With HSE06, we obtain for Sc2SbS (R-3m) an enthalpy of formation of -1.53 eV atom⁻¹.
With RPA@PBEsol, we obtain for Heusler ZrCo2Al (remark: doubtful: it includes the strain energy of another functional's geometry) an enthalpy of formation of -0.46 eV atom⁻¹.
With MS2, we obtain for Rb2InBiI6 (R3) (remark: doubtful: it includes the strain energy of another functional's geometry) an enthalpy of formation of -1.02 eV atom⁻¹.
Calculations on Ce2PtRh5B2 (I4/mmm) with MACE-MPA-0 (machine-learned potential) yield an enthalpy of formation of -0.77 eV atom⁻¹.
With N12, we obtain for Zr3NbAl2C2 (P3m1) an enthalpy of formation of -0.69 eV atom⁻¹.
With PBEsol, we obtain for gallium orthovanadate (Cmcm) an enthalpy of formation of -2.20 eV atom⁻¹.
With vdW-DF-cx, we obtain for Ag2CdSiSe2Te2 (Cm) (remark: doubtful: it includes the strain energy of another functional's geometry) an enthalpy of formation of -0.13 eV atom⁻¹.
Calculations on Mn2Al (I4/mmm) with PBEsol yield an enthalpy of formation of -0.29 eV atom⁻¹.
Calculations on Cd3Zn2Te5 (I-4m2) with LDA yield an enthalpy of formation of -0.22 eV atom⁻¹.
Calculations on Cd2Zn2SeTe3 (P-4m2) with MACE-MPA-0 (machine-learned potential) yield an enthalpy of formation of -0.51 eV atom⁻¹.
With HSE06, we obtain for Mg2HgCdTe4 (P3m1) an enthalpy of formation of -0.73 eV atom⁻¹.
With SevenNet-l3i5 (machine-learned potential), we obtain for CaPtN (P42/mmc) an enthalpy of formation of -0.75 eV atom⁻¹.